Calculated properties

TiCu (P-6m2) was studied in GGA-PBEsol, where its a equals 2.655 Å, its cell parameter along the c axis equals 4.527 Å, its crystal density equals 6.695 g/cm^3, its mean distance to the closest neighbouring atom equals 2.655 Å and its minimum distance between any two atoms equals 2.655 Å. When TiCu (amorphous) is measured, the density is 6.25 g/cm³.
Within GGA-PBE, the (11-20) surface of MoP (P-6m2) (6.4 Å film) (remark: doubtful: it includes the strain energy of another functional's geometry) is found to have a γ_surf of 2.40 J/m².